Computed values

monoclinic AgO$_{7}$ScV$_{2}$ (space group C2, monoclinic), conduction electrons; r2SCAN with spin–orbit coupling; Seebeck coefficient at 900 K (doping 1e+18 per cm³) -826 μV/K; Seebeck coefficient at 900 K (doping 1e+19 per cm³) -628 μV/K; Seebeck coefficient at 900 K (doping 1e+20 per cm³) -430 μV/K; Seebeck coefficient at 900 K (doping 1e+21 per cm³) -233 μV/K
PrNbO4 (space group C2/c), holes; r2SCAN with spin–orbit coupling; Seebeck coefficient at 900 K (doping 1e+18 per cm³) 824 μV/K; Seebeck coefficient at 900 K (doping 1e+19 per cm³) 626 μV/K; Seebeck coefficient at 900 K (doping 1e+20 per cm³) 428 μV/K; Seebeck coefficient at 900 K (doping 1e+21 per cm³) 235 μV/K
orthorhombic O$_{4}$SrY$_{2}$ (space group Cmcm, orthorhombic), p-type conduction; HSE06 with spin–orbit coupling; Seebeck coefficient at 900 K (doping 1e+18 per cm³) 835 μV/K; Seebeck coefficient at 900 K (doping 1e+19 per cm³) 636 μV/K; Seebeck coefficient at 900 K (doping 1e+20 per cm³) 438 μV/K; Seebeck coefficient at 900 K (doping 1e+21 per cm³) 244 μV/K
hexagonal BaI$_{2}$ (space group P$\bar{6}$2m, hexagonal), conduction electrons; HSE06 with spin–orbit coupling; Seebeck coefficient at 900 K (doping 1e+18 per cm³) -553 μV/K; Seebeck coefficient at 900 K (doping 1e+19 per cm³) -356 μV/K; Seebeck coefficient at 900 K (doping 1e+20 per cm³) -171 μV/K
NbSeBr3 (space group P2/c), holes; HSE06 with spin–orbit coupling; Seebeck coefficient at 900 K (doping 1e+18 per cm³) 712 μV/K; Seebeck coefficient at 900 K (doping 1e+19 per cm³) 514 μV/K; Seebeck coefficient at 900 K (doping 1e+20 per cm³) 316 μV/K; Seebeck coefficient at 900 K (doping 1e+21 per cm³) 120 μV/K
monoclinic K$_{3}$MoO$_{7}$P (space group C2/m, monoclinic), conduction electrons; HSE06 with spin–orbit coupling (remark: The electrons are so heavy that they may hop rather than move in bands, which the calculation assumes); Seebeck coefficient at 900 K (doping 1e+18 per cm³) -774 μV/K; Seebeck coefficient at 900 K (doping 1e+19 per cm³) -576 μV/K; Seebeck coefficient at 900 K (doping 1e+20 per cm³) -377 μV/K; Seebeck coefficient at 900 K (doping 1e+21 per cm³) -175 μV/K
tetragonal Br$_{4}$I$_{2}$PdRb$_{2}$ (space group I4/mmm, tetragonal), conduction electrons; HSE06 with spin–orbit coupling; Seebeck coefficient at 900 K (doping 1e+18 per cm³) -535 μV/K; Seebeck coefficient at 900 K (doping 1e+19 per cm³) -395 μV/K; Seebeck coefficient at 900 K (doping 1e+20 per cm³) -213 μV/K; Seebeck coefficient at 900 K (doping 1e+21 per cm³) -62 μV/K
triclinic AgH$_{3}$C$_{5}$O$_{3}$S (space group P$\bar{1}$, triclinic), conduction electrons; HSE06 with spin–orbit coupling (remark: The electrons are so heavy that they may hop rather than move in bands, which the calculation assumes); Seebeck coefficient at 900 K (doping 1e+18 per cm³) -740 μV/K; Seebeck coefficient at 900 K (doping 1e+19 per cm³) -541 μV/K; Seebeck coefficient at 900 K (doping 1e+20 per cm³) -342 μV/K; Seebeck coefficient at 900 K (doping 1e+21 per cm³) -133 μV/K
orthorhombic BLi$_{3}$S$_{3}$ (space group Pnma, orthorhombic), conduction electrons; r2SCAN with spin–orbit coupling; Seebeck coefficient at 900 K (doping 1e+18 per cm³) -749 μV/K; Seebeck coefficient at 900 K (doping 1e+19 per cm³) -551 μV/K; Seebeck coefficient at 900 K (doping 1e+20 per cm³) -353 μV/K; Seebeck coefficient at 900 K (doping 1e+21 per cm³) -158 μV/K
orthorhombic B$_{2}$KO$_{6}$Ta (space group Pmn2$_{1}$, orthorhombic), p-type conduction; HSE06 with spin–orbit coupling; Seebeck coefficient at 900 K (doping 1e+18 per cm³) 794 μV/K; Seebeck coefficient at 900 K (doping 1e+19 per cm³) 596 μV/K; Seebeck coefficient at 900 K (doping 1e+20 per cm³) 398 μV/K; Seebeck coefficient at 900 K (doping 1e+21 per cm³) 198 μV/K
tetragonal BaN$_{2}$Zr (space group P4/nmm, tetragonal), conduction electrons; HSE06 with spin–orbit coupling; Seebeck coefficient at 900 K (doping 1e+18 per cm³) -555 μV/K; Seebeck coefficient at 900 K (doping 1e+19 per cm³) -357 μV/K; Seebeck coefficient at 900 K (doping 1e+20 per cm³) -162 μV/K
monoclinic Bi$_{2}$CaO$_{4}$ (space group C2/m, monoclinic), conduction electrons; HSE06 with spin–orbit coupling; Seebeck coefficient at 900 K (doping 1e+18 per cm³) -572 μV/K; Seebeck coefficient at 900 K (doping 1e+19 per cm³) -375 μV/K; Seebeck coefficient at 900 K (doping 1e+20 per cm³) -188 μV/K
SrInAsO (space group P63mc), holes; r2SCAN with spin–orbit coupling; Seebeck coefficient at 900 K (doping 1e+18 per cm³) 611 μV/K; Seebeck coefficient at 900 K (doping 1e+19 per cm³) 415 μV/K; Seebeck coefficient at 900 K (doping 1e+20 per cm³) 235 μV/K; Seebeck coefficient at 900 K (doping 1e+21 per cm³) 99 μV/K
monoclinic O$_{5}$SbTa (space group C2/c, monoclinic), p-type conduction; r2SCAN with spin–orbit coupling; Seebeck coefficient at 900 K (doping 1e+18 per cm³) 754 μV/K; Seebeck coefficient at 900 K (doping 1e+19 per cm³) 556 μV/K; Seebeck coefficient at 900 K (doping 1e+20 per cm³) 360 μV/K; Seebeck coefficient at 900 K (doping 1e+21 per cm³) 182 μV/K
monoclinic B$_{2}$BaF$_{8}$ (space group C2/m, monoclinic), p-type conduction; r2SCAN with spin–orbit coupling (remark: The holes are so heavy that they may hop rather than move in bands, which the calculation assumes); Seebeck coefficient at 900 K (doping 1e+18 per cm³) 933 μV/K; Seebeck coefficient at 900 K (doping 1e+19 per cm³) 735 μV/K; Seebeck coefficient at 900 K (doping 1e+20 per cm³) 537 μV/K; Seebeck coefficient at 900 K (doping 1e+21 per cm³) 340 μV/K
NH4LiBeF4 (space group Pna21), holes; r2SCAN with spin–orbit coupling (remark: The holes are so heavy that they may hop rather than move in bands, which the calculation assumes); Seebeck coefficient at 900 K (doping 1e+18 per cm³) 866 μV/K; Seebeck coefficient at 900 K (doping 1e+19 per cm³) 668 μV/K; Seebeck coefficient at 900 K (doping 1e+20 per cm³) 470 μV/K; Seebeck coefficient at 900 K (doping 1e+21 per cm³) 270 μV/K
trigonal C$_{6}$FeKLaN$_{6}$ (space group P$\bar{3}$1c, trigonal), p-type conduction; r2SCAN with spin–orbit coupling (remark: The holes are so heavy that they may hop rather than move in bands, which the calculation assumes); Seebeck coefficient at 900 K (doping 1e+18 per cm³) 796 μV/K; Seebeck coefficient at 900 K (doping 1e+19 per cm³) 597 μV/K; Seebeck coefficient at 900 K (doping 1e+20 per cm³) 399 μV/K; Seebeck coefficient at 900 K (doping 1e+21 per cm³) 200 μV/K
monoclinic CuScTe$_{2}$ (space group C2/m, monoclinic), p-type conduction; HSE06 with spin–orbit coupling; Seebeck coefficient at 900 K (doping 1e+18 per cm³) 141 μV/K; Seebeck coefficient at 900 K (doping 1e+19 per cm³) 274 μV/K; Seebeck coefficient at 900 K (doping 1e+20 per cm³) 174 μV/K
monoclinic CaGeSe$_{2}$ (space group Pm, monoclinic), conduction electrons; HSE06 with spin–orbit coupling; Seebeck coefficient at 900 K (doping 1e+18 per cm³) -531 μV/K; Seebeck coefficient at 900 K (doping 1e+19 per cm³) -339 μV/K; Seebeck coefficient at 900 K (doping 1e+20 per cm³) -165 μV/K
rhombohedral Ag$_{3}$BO$_{3}$ (space group R$\bar{3}$c, rhombohedral), p-type conduction; HSE06 with spin–orbit coupling; Seebeck coefficient at 900 K (doping 1e+18 per cm³) 809 μV/K; Seebeck coefficient at 900 K (doping 1e+19 per cm³) 610 μV/K; Seebeck coefficient at 900 K (doping 1e+20 per cm³) 412 μV/K; Seebeck coefficient at 900 K (doping 1e+21 per cm³) 215 μV/K
hexagonal MoSe$_{8}$W$_{3}$ (space group P$\bar{6}$m2, hexagonal), conduction electrons; HSE06 with spin–orbit coupling; Seebeck coefficient at 900 K (doping 1e+18 per cm³) -698 μV/K; Seebeck coefficient at 900 K (doping 1e+19 per cm³) -504 μV/K; Seebeck coefficient at 900 K (doping 1e+20 per cm³) -309 μV/K; Seebeck coefficient at 900 K (doping 1e+21 per cm³) -136 μV/K
rhombohedral F$_{6}$GeMg (space group R$\bar{3}$, rhombohedral), p-type conduction; HSE06 with spin–orbit coupling (remark: The holes are so heavy that they may hop rather than move in bands, which the calculation assumes); Seebeck coefficient at 900 K (doping 1e+18 per cm³) 944 μV/K; Seebeck coefficient at 900 K (doping 1e+19 per cm³) 746 μV/K; Seebeck coefficient at 900 K (doping 1e+20 per cm³) 548 μV/K; Seebeck coefficient at 900 K (doping 1e+21 per cm³) 349 μV/K
monoclinic Ge$_{2}$Na$_{6}$S$_{7}$ (space group C2/c, monoclinic), p-type conduction; HSE06 with spin–orbit coupling (remark: The holes are so heavy that they may hop rather than move in bands, which the calculation assumes); Seebeck coefficient at 900 K (doping 1e+18 per cm³) 819 μV/K; Seebeck coefficient at 900 K (doping 1e+19 per cm³) 621 μV/K; Seebeck coefficient at 900 K (doping 1e+20 per cm³) 422 μV/K; Seebeck coefficient at 900 K (doping 1e+21 per cm³) 226 μV/K
Pb3Ga3Ge2SbO14 (space group P321), electrons; HSE06 with spin–orbit coupling; Seebeck coefficient at 900 K (doping 1e+18 per cm³) -561 μV/K; Seebeck coefficient at 900 K (doping 1e+19 per cm³) -364 μV/K; Seebeck coefficient at 900 K (doping 1e+20 per cm³) -178 μV/K
orthorhombic CoGeTa (space group Pnma, orthorhombic), conduction electrons; HSE06 with spin–orbit coupling; Seebeck coefficient at 900 K (doping 1e+18 per cm³) 5 μV/K; Seebeck coefficient at 900 K (doping 1e+19 per cm³) 4 μV/K; Seebeck coefficient at 900 K (doping 1e+20 per cm³) 3 μV/K; Seebeck coefficient at 900 K (doping 1e+21 per cm³) -16 μV/K
rhombohedral ClCsO$_{3}$ (space group R3m, rhombohedral), p-type conduction; r2SCAN with spin–orbit coupling; Seebeck coefficient at 900 K (doping 1e+18 per cm³) 808 μV/K; Seebeck coefficient at 900 K (doping 1e+19 per cm³) 610 μV/K; Seebeck coefficient at 900 K (doping 1e+20 per cm³) 412 μV/K; Seebeck coefficient at 900 K (doping 1e+21 per cm³) 216 μV/K
BaCuAs (space group P-6m2), holes; HSE06 with spin–orbit coupling; Seebeck coefficient at 900 K (doping 1e+18 per cm³) 203 μV/K; Seebeck coefficient at 900 K (doping 1e+19 per cm³) 266 μV/K; Seebeck coefficient at 900 K (doping 1e+20 per cm³) 180 μV/K
YbCdGe (space group P-62m), electrons; r2SCAN with spin–orbit coupling (remark: The undoped crystal's own electrons and holes change the coefficient by 10 μV/K or more up to 10²⁰ per cm³ at 300 K, up to 10²¹ at 600 K and up to 10²¹ at 900 K, and the second set's often at heavier doping and lower temperature too. Those values hang on the overlap, and on giving electrons and holes the same relaxation time. r2SCAN can close a real gap); Seebeck coefficient at 900 K (doping 1e+18 per cm³) -101 μV/K; Seebeck coefficient at 900 K (doping 1e+19 per cm³) -101 μV/K; Seebeck coefficient at 900 K (doping 1e+20 per cm³) -100 μV/K; Seebeck coefficient at 900 K (doping 1e+21 per cm³) -90 μV/K
As2Se3 (space group P-3m1), holes; r2SCAN with spin–orbit coupling (remark: The undoped crystal's own electrons and holes change the coefficient by 10 μV/K or more up to 10¹⁸ per cm³ at 600 K and up to 10¹⁹ at 900 K, and the second set's often at heavier doping and lower temperature too. Those values, of which some even have their sign reversed, hang on the gap, and on giving electrons and holes the same relaxation time. r2SCAN usually makes a gap too narrow. HSE06 gives these bands a gap of 0.83 eV); Seebeck coefficient at 900 K (doping 1e+18 per cm³) -44 μV/K; Seebeck coefficient at 900 K (doping 1e+19 per cm³) 357 μV/K; Seebeck coefficient at 900 K (doping 1e+20 per cm³) 341 μV/K; Seebeck coefficient at 900 K (doping 1e+21 per cm³) 158 μV/K
Mg2SnF6 (space group P-31m), electrons; HSE06 with spin–orbit coupling; Seebeck coefficient at 900 K (doping 1e+18 per cm³) -730 μV/K; Seebeck coefficient at 900 K (doping 1e+19 per cm³) -532 μV/K; Seebeck coefficient at 900 K (doping 1e+20 per cm³) -337 μV/K; Seebeck coefficient at 900 K (doping 1e+21 per cm³) -158 μV/K
cubic GeTe (space group Fm-3m), electrons; r2SCAN with spin–orbit coupling (remark: The undoped crystal's own electrons and holes change the coefficient by 10 μV/K or more up to 10¹⁹ per cm³ at 300 K, up to 10²⁰ at 600 K and up to 10²⁰ at 900 K, and the second set's often at heavier doping and lower temperature too. Those values, of which some even have their sign reversed, hang on the gap, and on giving electrons and holes the same relaxation time. r2SCAN can close a real gap. HSE06 gives these bands a gap of 0.29 eV); Seebeck coefficient at 900 K (doping 1e+18 per cm³) 38 μV/K; Seebeck coefficient at 900 K (doping 1e+19 per cm³) 15 μV/K; Seebeck coefficient at 900 K (doping 1e+20 per cm³) -157 μV/K; Seebeck coefficient at 900 K (doping 1e+21 per cm³) -150 μV/K
Sr2Ca(AsO4)2 (space group R-3m), electrons; r2SCAN with spin–orbit coupling; Seebeck coefficient at 900 K (doping 1e+18 per cm³) -530 μV/K; Seebeck coefficient at 900 K (doping 1e+19 per cm³) -333 μV/K; Seebeck coefficient at 900 K (doping 1e+20 per cm³) -152 μV/K